When K4NaCl5 [C2/m] (-2% biaxial strain parallel to (001)) is calculated with SevenNet-l3i5+D3(BJ) (machine-learned potential), the E_strain is 2.809 meV/atom and the mean in-plane normal stress in the tension-positive convention is -0.807 GPa. We ran PET-MAD-S 1.6+D3(BJ) (machine-learned potential) on In2AlP2Sb [Imm2] (uniaxially strained by -1% along [001]) and found that its E_strain is 0.452 meV/atom and its uniaxial tensile stress (negative in compression) is -0.522 GPa. When Mg4ZnCdO6 [Pm] (-0.5% biaxial strain parallel to (001)) is calculated with r²SCAN, the E_strain is 0.611 meV/atom and the mean in-plane normal stress in the tension-positive convention is -1.889 GPa. We ran PET-OMat-S+D3(BJ) (machine-learned potential) on Mo4Se7Te [Cm] (+2% uniaxial strain along [001]) and found that its E_strain is 3.804 meV/atom and its uniaxial tensile stress (negative in compression) is 2.890 GPa. When Mg2AsCl [P3m1] (+2.4% biaxial strain parallel to (0001)) is calculated with GGA-PBEsol, the E_strain is 8.101 meV/atom and the mean in-plane normal stress in the tension-positive convention is 2.293 GPa. When rock-salt BaTe [Fm-3m] (+2.4% strain along the [001] axis, no transverse cell relaxation) is calculated with GGA-PBE, the E_strain is 4.763 meV/atom and the uniaxial tensile stress (negative in compression) is 1.364 GPa. When BeZnSTe [Cm] (+0.8% biaxial strain parallel to (001)) is calculated with MACE-MPA-0 (machine-learned potential), the E_strain is 0.776 meV/atom and the mean in-plane normal stress in the tension-positive convention is 0.731 GPa. When Cu2Sc3GaO8 [R-3m] (+3% biaxial strain parallel to (11-20)) is calculated with MACE-MPA-0 (machine-learned potential), the E_strain is 15.54 meV/atom and the mean in-plane normal stress in the tension-positive convention is 6.794 GPa. When purple plague (AuAl2) [Fm-3m] (uniaxially strained by -0.5% along [111]) is calculated with PET-OMAD-S (machine-learned potential), the E_strain is 0.197 meV/atom and the uniaxial tensile stress (negative in compression) is -0.671 GPa. We ran PET-OMat-S (machine-learned potential) on Mg2Sc2AlGaO8 [Pm] (+0.8% uniaxial strain along [100]) and found that its E_strain is 0.409 meV/atom and its uniaxial tensile stress (negative in compression) is 1.432 GPa. When TiO2 [Pnma] (+3% biaxial strain in the (001) plane) is calculated with Buckingham (force field) (remark: doubtful: it relaxed to a cell whose proportions differ from the given one's by over 8%), the E_strain is 10.96 meV/atom and the mean in-plane normal stress in the tension-positive convention is 3.412 GPa. We ran GGA-PBEsol on InGaZnO4 [R3m] (+2% biaxial strain parallel to (0001)) and found that its E_strain is 6.944 meV/atom and its mean in-plane normal stress in the tension-positive convention is 4.784 GPa. When PtCu6 [R-3m] (under biaxial strain of -3% in the (0001) plane, other dimensions fixed) is calculated with GFN1-xTB (tight binding), the E_strain is 18.03 meV/atom and the mean in-plane normal stress in the tension-positive convention is -7.316 GPa. We ran GGA-PBEsol on zinc-blende GaN [F-43m] (+2.4% biaxial strain in the (001) plane, other dimensions held) and found that its E_strain is 15.89 meV/atom and its mean in-plane normal stress in the tension-positive convention is 9.044 GPa. We ran PET-MAD-S 1.6+D3(BJ) (machine-learned potential) on WMo3S3Se5 [P3m1] (+1.5% biaxial strain in the (0001) plane) and found that its E_strain is 6.090 meV/atom and its mean in-plane normal stress in the tension-positive convention is 3.213 GPa. When SnSiGe2 [I-42d] (+1.5% biaxial strain parallel to (001)) is calculated with GGA-PBEsol, the E_strain is 3.612 meV/atom and the mean in-plane normal stress in the tension-positive convention is 1.625 GPa. When GeSi9C2 [Cm] (+3% biaxial strain in the (010) plane) is calculated with PET-OMAD-S (machine-learned potential), the E_strain is 21.63 meV/atom and the mean in-plane normal stress in the tension-positive convention is 6.703 GPa. We ran SevenNet-0 (machine-learned potential) on PdNi3Ag2Sn2 [Pm] (+1.5% biaxial strain parallel to (010)) and found that its E_strain is 2.210 meV/atom and its mean in-plane normal stress in the tension-positive convention is 1.445 GPa. When Cd3SeTe2 [C2] (under biaxial strain of +3% in the (001) plane, other dimensions fixed) is calculated with GGA-PBEsol (remark: doubtful), the E_strain is 15.38 meV/atom. When LiAgCl2 [R-3m] (+1.6% uniaxial strain along [1-100]) is calculated with SevenNet-l3i5 (machine-learned potential), the E_strain is 0.449 meV/atom and the uniaxial tensile stress (negative in compression) is 0.448 GPa. When CdZn2Te3 [I-4m2] (under +3% shear between [001] and [110]) is calculated with GGA-PBEsol, the E_strain is 2.231 meV/atom and the shear component of the stress tensor is 0.791 GPa. We ran SevenNet-0 (machine-learned potential) on cubic perovskite CsCdF3 [Pm-3m] (under +2.4% shear between [001] and [110]) and found that its E_strain is 0.688 meV/atom and its shear component of the stress tensor is 0.482 GPa. When HfTi3O8 [P2] (+2% strain along the [001] axis, no transverse cell relaxation) is calculated with GGA-PBEsol, the E_strain is 4.368 meV/atom and the uniaxial tensile stress (negative in compression) is 6.873 GPa. We ran vdW-DF on BaPbZr2O6 [Pmm2] (under biaxial strain of +3% in the (001) plane, other dimensions fixed) and found that its E_strain is 24.56 meV/atom and its mean in-plane normal stress in the tension-positive convention is 7.745 GPa.